Simulation summary

crystal	symmetry	method	remark	result
tetragonal CoPd2Ti	P4/mmm, tetragonal	GGA-PBEsol	-	DOS within ~0.2 eV of E_F 0.665 states/eV per atom; mean Fermi speed 2.445 10⁵ m/s; spin polarisation near the Fermi level -80.52 %; polycrystalline shear modulus in the Voigt-Reuss-Hill approximation 111.1 GPa; polycrystalline Young's modulus (Hill) 283.1 GPa; C11 308.3 GPa
Na2HgSnCl6	R3	r²SCAN	-	polycrystalline shear modulus in the Voigt-Reuss-Hill approximation 7.94 GPa; polycrystalline Young's modulus (Hill) 21.81 GPa; C11 39.00 GPa; C12 23.82 GPa; C13 23.79 GPa
orthorhombic Cu6Rh	Fmmm, orthorhombic	GGA-PBEsol	-	lowest ω_opt(Γ) (< 0 if imaginary) -70.48 cm⁻¹
monoclinic PtCoSi2	P2_1, monoclinic	WC	doubtful: it includes the strain energy of another functional's geometry	formation energy -0.5 eV per atom
B4P2BiSb	P3m1	WC	-	DOS within ~0.2 eV of E_F 0.096 states/eV per atom
FeAu2In	Pmmm	HSE	-	computed electronic band gap 0.0 eV
tetragonal Mo5Ti4Nb	P4/mmm, tetragonal	PET-OMat-S (machine-learned potential)	-	lowest ω_opt(Γ) (< 0 if imaginary) 15.76 cm⁻¹
trigonal Ti2NbSi2C5	P3m1, trigonal	r²SCAN	-	volume 12 Å3/atom